- FeCoNi4 [Pmmm], (101) surface: DFT (r2SCAN) work function 4.98 eV
- Ti4Fe3Zn5 [P-6m2]: DFT (PBEsol) net moment 0.19 μB/atom
- Nb4V3Mn11 [P-3m1]: DFT (r2SCAN) density 7.46 g/cm³, states at Fermi level 0.86 per eV per atom
- Mg₃NF₃ [No. 221]: hybrid DFT (HSE06) calculated band gap 5.36 eV